Simulation summary

When the (110) surface of TiMnRuAl [F-43m] (t_film = 6.3 Å) is calculated with r²SCAN (remark: doubtful: it includes the strain energy of another functional's geometry), the specific surface energy is 2.05 J/m².
When Ag_Mg in MgYPd [P-62m] (substitution level 1/9) is calculated with r²SCAN, the lattice constant a is 7.450 Å, the unit-cell edge length c is 4.030 Å, the mean dopant–neighbour distance over the 12 closest atoms is 3.107 Å and the volume change per atom is -0.678 %.
When Co_i^{0} in Ba2LaRuO6 [R-3] (vs. pure elements, 30 atoms/cell) is calculated with r²SCAN+rVV10 (remark: not the ground state; doubtful: it includes the strain energy of another functional's geometry), the ΔEf is 2.38 eV.
When Nb2GaC [R3m] is calculated with r²SCAN, the lattice constant a is 3.113 Å and the unit-cell edge length c is 20.57 Å.
When the (100) surface of LaFeSi3 [I4mm] (t_film = 4.1 Å) is calculated with GGA-PBEsol, the E_vac − EF is 3.98 eV.
When the (10-10) surface of PbSe [P63/mmc] (14.6 Å film) is calculated with HSE06 (remark: doubtful: it includes the strain energy of another functional's geometry), the specific surface energy is 0.25 J/m².
We ran r²SCAN+D3(BJ) on P_O (1-fold site) in AgCrO3F [C2/m] (substitution level 1/12) (remark: doubtful) and found that its total spin magnetic moment of the cell is 1 μB and its largest local magnetic moment (spin contribution) is 0.503 μB.
When PbBrI [Pnma] is calculated with HSE06, the computed direct band gap is 3.540 eV.
When Hf3ZrO [Pm-3m] is calculated with r²SCAN, the average DOS within approximately ±0.4 eV of the Fermi level is 0.677 states/eV per atom.
We ran SevenNet-l3i5 (machine-learned potential) on MgTa4Rh5 [P4/mmm] and found that its elastic stiffness constant C44 is 41.33 GPa, its Poisson's ratio νH in the Hill approximation is 0.413, its polycrystalline longitudinal sound velocity is 4.261 km s⁻¹, its vt (polycrystal) is 1.640 km s⁻¹ and its θD^el is 218.8 K.
We ran PET-OMAD-S (machine-learned potential) on Ta5W2 [R-3m] and found that its B0 is 200 GPa.
When Pd3InSn2 [Cmcm] is calculated with SOGGA (remark: doubtful: it includes the strain energy of another functional's geometry), the formation energy from the elements is -0.51 eV per atom.